Calculated properties

Measurements on InTe (tetragonal, I4/mcm) find a density of 6.29 g/cm³. With r2SCAN+D3(BJ), we obtain for InTe (space group R-3m) a length of lattice vector a of 4.325 angstrom, a lattice parameter c of 26.75 angstrom, a calculated density of 5.574 g/cm³, a mean distance to the closest neighbouring atom of 2.813 angstrom, a min. Te–1NN distance of 2.850 angstrom and a maximum distance from Te to its first-shell neighbors of 2.850 angstrom.
Calculations on As2InP2Tl3 (space group C2) with r2SCAN meta-GGA yield a softest optical mode frequency at q = 0 (negative if unstable) of 35.15 cm-1.